Simulation summary

DFT-r2SCAN predicts that Al substituting for Zn in CdHg2ZnS4 in R3m (1 in 4) has a cell parameter a of 4.098 angstrom, a c lattice constant of 40.53 angstrom, a ⟨dNN⟩ (dopant site, 4-fold coordination) of 2.336 angstrom and a per-atom volume change ΔV/V0 of 1.341 %.
DFT-r2SCAN gives a (100) slab of NiAg2Cu4 in #107 (4.1 Å film) (remark: doubtful: the cells may differ in a second way, such as a distortion that only some of them made, so their differences needn't come from the stated change) a surface energy γ of 1.6 J/m2.